Computed values

double perovskite Sr2AlTaO6 in Fm-3m, cubic, O-site S, x_S = 16.7% / AM05 / calculated maximum bandgap in the neighbourhood of the Fermi energy 3.537 eV / calculated energy gap between occupied and unoccupied states 3.537 eV
(110) tetragonal Y3Au2Ga surface in P4/mmm, tetragonal, 5.0-Å-thick slab / DFT-PBEsol / electronic DOS in a window of about ±0.2 eV centered on the Fermi energy 1.339 states/eV per atom